Computed values

At the HSE06 hybrid DFT level, Gd3ScC (Pm-3m) shows a formation energy of -0.01 eV atom⁻¹.
At the r2SCAN+D3(BJ)-ATM level, Cu2InAlSeS3 (P1) shows a formation energy of -0.80 eV atom⁻¹.